First-principles data

Formula, Symmetry, Case, Method, Valence band maximum below the vacuum level [eV]
TiS3, P21/m, "(100) slab, terminated by S over S and Ti, from the bulk band edges", HSE06, 5.62
CuMnCrO4, Imma, "(110) slab, terminated by Cu over 2 O, from the bulk band edges", r²SCAN, 4.44
Sr5As3H, P63/mcm, "(10-11) surface, ending in half a plane of Sr2H over As, from the bulk band edges", HSE06, 2.96
Sr2MnSb2, Pnma, "(100) surface, ending in half a plane of Sb over 2 Sb and Mn, from the bulk band edges", r2SCAN+rVV10, 4.87
β-HfMo2O8, C2/c, "(110) surface, ending in O over half a plane of Mo, O, O, 2 O and MoO, from the bulk band edges", HSE06, 10.72
Ag2CrO2(PO4), C2/m, "(20-1) slab, terminated by 2 Ag over O, from the bulk band edges", r²SCAN, 6.40
Tl2PbCu(NO2)6, Fmmm, "(010) surface, ending in half a plane of Tl2O4 over N, from the bulk band edges", HSE06, 6.51
CaSn(BO3)2, R-3, "(0001) slab, terminated by a half-occupied layer of Ca over BO3, from the bulk band edges", r²SCAN, 5.03